crystal & symmetry & system & functional & remark & average electron effective mass [m0] \\
\hline
sodium tin bromide Na2SnBr4 & Cmmm, No. 65 & - & LDA & - & 0.47 \\
ordered CaSn0.5Si0.5P2 & I-4, No. 82 & - & r²SCAN & - & 0.63 \\
Al2SiO5 & Cmcm, No. 63 & - & LDA & - & 0.42 \\
C20H16Br2 & P-1, No. 2 & -1.5% biaxial strain in the (001) plane & HISS & - & 1.56 \\
Mg2MnCdSeTe3 & Pm, No. 6 & - & rSCAN & not the ground state & 0.17 \\
CsIF6 & R-3m & - & MS2 & - & 2.34 \\
C2H8N4O3 & P21/c, No. 14 & - & HSE06+D3(BJ) & doubtful & 3.05 \\
silver gold oxide Ag3AuO6 & P1, No. 1 & - & PBEsol+D3(BJ) & - & 0.91 \\